First-principles data

| Compound | System | Theory | Remark | Result |
|---|---|---|---|---|
| vacuum-separated HfO$_2$ (001) slab containing 6 cation layers and constructed from the monoclinic structure (space group P21/c) | 2×1 surface cell, unpassivated surfaces, 2 Nd_Hf and 1 V_O per 53 Å² supercell, dopants in the central layers of the slab | r2SCAN+rVV10 | not checked against measurements; the doped film is only metastable | dopant-induced mean bond-vector change of cation layer 1 (counted from each surface and averaged over both faces) 0.08 Å; dopant-induced mean bond-vector change of cation layer 2 (counted from each surface and averaged over both faces) 0.14 Å; dopant-induced mean bond-vector change of cation layer 3 (counted from each surface and averaged over both faces) 0.40 Å |
| vacuum-separated HfO$_2$ (001) slab containing 6 cation layers and constructed from the monoclinic structure (space group P21/c) | 2×1 cell, bare, 2 Y and 1 V_O per 53 Å² cell with Y substituted for Hf, dopants in the outermost cation layer | r2SCAN+rVV10 | not checked against measurements | average bond-vector change from doping in cation layer 1, counting from the doped side 0.68 Å; average bond-vector change from doping in cation layer 2, counting from the doped side 0.17 Å; average bond-vector change from doping in cation layer 3, counting from the doped side 0.07 Å; average bond-vector change from doping in cation layer 4, counting from the doped side 0.03 Å; average bond-vector change from doping in cation layer 5, counting from the doped side 0.02 Å; average bond-vector change from doping in cation layer 6, counting from the doped side 0.01 Å |
| t-Hf$_{0.5}$Zr$_{0.5}$O$_2$ (101) slab in vacuum (P42/nmc, 6 cation layers) | indexed on a 3.6 × 3.6 × 5.2 Å cell, Hf and Zr in alternate planes, bare, doped with 2 N for O and 1 O vacancy per 45 Å² cell, dopants in the outermost cation layer | r2SCAN+rVV10 | not checked against measurements; the doped film is only metastable | average bond-vector change from doping in cation layer 1, counting from the doped side 0.51 Å; average bond-vector change from doping in cation layer 2, counting from the doped side 0.23 Å; average bond-vector change from doping in cation layer 3, counting from the doped side 0.06 Å; average bond-vector change from doping in cation layer 4, counting from the doped side 0.02 Å; average bond-vector change from doping in cation layer 5, counting from the doped side 0.01 Å; average bond-vector change from doping in cation layer 6, counting from the doped side 0.02 Å |
| a free-standing (001) film of 6 cation layers cut from polar orthorhombic (Pca21) Hf0.5Zr0.5O2 | polar axis c, Hf and Zr in alternate planes, 1×2 cell, with 2 × (OH⁻ added on the positive face and H⁺ added on the negative face), doped with 1 Ce for Hf per 53 Å² cell, dopants in the middle layers | r2SCAN+rVV10 | not checked against measurements | mean doping-induced bond-vector change in cation layer 1 from the positive polar face 0.01 Å; mean doping-induced bond-vector change in cation layer 2 from the positive polar face 0.01 Å; mean doping-induced bond-vector change in cation layer 3 from the positive polar face 0.04 Å; mean doping-induced bond-vector change in cation layer 4 from the positive polar face 0.11 Å; mean doping-induced bond-vector change in cation layer 5 from the positive polar face 0.10 Å; mean doping-induced bond-vector change in cation layer 6 from the positive polar face 0.05 Å |
| free-standing ZrO$_2$ slab (parent phase: polar orthorhombic Pca21, orientation: (001), cation layers: 6) | polar axis c, 1×2 cell, with 2 × (OH⁻ added on the positive face and H⁺ added on the negative face), doped with 2 N for O and 1 O vacancy per 53 Å² cell, dopants in the outermost cation layer at the polarization's negative face | r2SCAN+rVV10 | not checked against measurements | mean doping-induced bond-vector change in cation layer 1 from the positive polar face 0.01 Å; mean doping-induced bond-vector change in cation layer 2 from the positive polar face 0.01 Å; mean doping-induced bond-vector change in cation layer 3 from the positive polar face 0.02 Å; mean doping-induced bond-vector change in cation layer 4 from the positive polar face 0.07 Å; mean doping-induced bond-vector change in cation layer 5 from the positive polar face 0.28 Å; mean doping-induced bond-vector change in cation layer 6 from the positive polar face 0.41 Å |
| vacuum-separated ZrO$_2$ ($\bar{1}$11) slab containing 6 cation layers and constructed from the monoclinic structure (space group P21/c) | with 2 H2O taken up on each face, doped with 1 La for Zr and 1 interstitial H per 44 Å² cell, dopants in the middle layers | r2SCAN+rVV10 | not checked against measurements | dopant-induced mean bond-vector change of cation layer 1 (counted from each surface and averaged over both faces) 0.06 Å; dopant-induced mean bond-vector change of cation layer 2 (counted from each surface and averaged over both faces) 0.09 Å; dopant-induced mean bond-vector change of cation layer 3 (counted from each surface and averaged over both faces) 0.18 Å |
| free-standing ZrO$_2$ slab (parent phase: polar orthorhombic Pca21, orientation: (001), cation layers: 6) | c-axis polar slab, 1×2 periodicity, 2 × (OH⁻ on the positive, H⁺ on the negative face), 1 Al_Zr plus 1 H_i per 53 Å² cell, dopants in the top cation layer of the P− surface | r2SCAN+rVV10 | not checked against measurements | mean doping-induced bond-vector change in cation layer 1 from the positive polar face 0.00 Å; mean doping-induced bond-vector change in cation layer 2 from the positive polar face 0.01 Å; mean doping-induced bond-vector change in cation layer 3 from the positive polar face 0.02 Å; mean doping-induced bond-vector change in cation layer 4 from the positive polar face 0.04 Å; mean doping-induced bond-vector change in cation layer 5 from the positive polar face 0.14 Å; mean doping-induced bond-vector change in cation layer 6 from the positive polar face 0.45 Å |
| vacuum-separated HfO$_2$ (111) slab containing 6 cation layers and constructed from the monoclinic structure (space group P21/c) | Gd-doped at the slab center, 2 Gd on Hf sites and 1 oxygen vacancy per 49 Å², unpassivated | r2SCAN+rVV10 | not checked against measurements | dopant-induced mean bond-vector change of cation layer 1 (counted from each surface and averaged over both faces) 0.05 Å; dopant-induced mean bond-vector change of cation layer 2 (counted from each surface and averaged over both faces) 0.10 Å; dopant-induced mean bond-vector change of cation layer 3 (counted from each surface and averaged over both faces) 0.30 Å |